Simulation summary

vdW-DF-cx gives C4H12I4N2 [P-1] (at 8 GPa) a theoretical smallest direct gap of 1.469 eV.